| compound | space group | method | λ$_{ep}$ |
|---|---|---|---|
| RuB$_{3}$ | P-6m2 | linear response in PBEsol | 0.54 |
| ThMg2 | Fd-3m | linear response in PBEsol | 0.62 |